First-principles data

- free-standing (001) slab of monoclinic (P21/c) ZrO2 with 6 cation layers, 2×1 cell, bare, doped with 1 Si for Zr per 54 Å² cell, dopants in the outermost cation layer: PBEsol on r2SCAN+rVV10 geometries (remark: not checked against measurements) ΔE_sol (reactant α-cristobalite, product m-ZrO2) -0.702 eV per Si, vacuum-level step change ΔΔE_vac (doped minus undoped, dopant side minus opposite side) -0.21 eV